Simulation summary

Task: estimate the DFT-PBE result for a neutral Sn-on-Zn antisite in MgZnSn2O6 [R3] (40-atom cell).
Answer: calculated widest gap near the Fermi level 1.399 eV and calculated gap between filled and empty levels 0.777 eV

Q: What does WC give for a two-dimensional (2D) nanosheet of Bi2ScSbTe6 [Cm] (1L) (remark: doubtful)?
A: The ionization potential is 4.9 eV.